First-principles data

| Crystal | Symmetry | Case | Theory | Remark | Result |
|---|---|---|---|---|---|
| Ga3NiRh2Zr3 | #189 | - | PET-OMat-S (machine-learned potential) | without LO-TO splitting | highest zone-center phonon frequency 224 cm⁻¹ |
| Al3RhS6 | #148 | (11-20) face, d_slab = 6.0 Å | rev-vdW-DF2 | - | calculated band gap 0.4 eV |
| Bi2Ge3O9 | #176 | Si incorporated on the O sublattice (Si_O) (next to 1 Ge), 1 in every 18 substituted | r2SCAN0 | - | calculated widest gap near the Fermi level 3.120 eV; calculated gap between filled and empty levels 3.120 eV |
| Al2Ga2Ca | #129 | (100) face, d_slab = 6.4 Å | rVV10 | - | work function 4.2 eV |
| AlCsTe2 | #15 | - | PET-OMAD-S (machine-learned potential) | - | bulk modulus 11 GPa |
| Zn4Ni5Cr | #123 | (110) face, d_slab = 3.6 Å | hybrid DFT (HSE06) | - | work function 4.4 eV |
| Al2FeSc | #123 | (110) face, d_slab = 6.2 Å | DFT (r2SCAN) | - | net magnetic moment 0.7 μB per atom |
| WSi4C5 | #160 | Ga incorporated on the Si sublattice (Ga_Si) (site 4 of 4), 1 in every 16 substituted | PET-MAD-S 1.6 (machine-learned potential) | doubtful: the cells may differ in a second way, such as a distortion that only some of them made, so their differences needn't come from the stated change | substitution energy 1.9 eV |